DFT results

Q: What does r²SCAN give for the (100) surface of RbIr4Sb12 in Im-3?
A: The work function is 4.33 eV.

Q: What does r²SCAN give for the (001) surface of Fe₄GeRh in P4/mmm?
A: The work function is 4.76 eV.

Task: estimate the r²SCAN result for the (010) surface of AgInTi₄ in Cmmm.
Answer: work function 4.26 eV

Q: What does r²SCAN+rVV10 give for the (011) surface of Hf₃NZn in Cmcm?
A: The work function is 3.82 eV.

Q: What does r²SCAN+rVV10 give for the (110) surface of AsHgI₆Rb₂ in Fm3̄m?
A: The work function is 4.98 eV.

Q: What does r²SCAN give for the (001) surface of thorium monoselenide (ThSe) in P4/nmm?
A: The work function is 2.62 eV.

Task: estimate the r²SCAN result for the (10-1) surface of Zr6ON5 in C2/m.
Answer: work function 2.07 eV

Task: estimate the r²SCAN result for the (131) surface of Sr2Si3 in Cmcm.
Answer: work function 3.20 eV

Q: What does r²SCAN give for the (111) surface of AlGeV₆ in P4/mmm?
A: The work function is 4.02 eV.

Task: estimate the r²SCAN result for the (001) surface of Co₂FeY₂ in Immm.
Answer: work function 2.51 eV

Q: What does r²SCAN give for the (11-26) surface of Hf2ZrCo9 in R-3m?
A: The work function is 4.28 eV.

Q: What does PBEsol give for the (201) surface of ordered ScSe₀.₇₅S₀.₂₅ in Cmmm?
A: The work function is 3.08 eV.

Q: What does r²SCAN give for the (0001) surface of Y2Ir3Si in R-3m?
A: The work function is 2.69 eV.

Q: What does r²SCAN give for the (010) surface of LuMoO₄ in C2/c?
A: The work function is 4.53 eV.

Task: estimate the r²SCAN+rVV10 result for the (11-20) surface of Li3YIn4 in R-3m.
Answer: work function 3.87 eV

Q: What does PBEsol give for the (013) surface of HgMg₂ in Pnma?
A: The work function is 3.91 eV.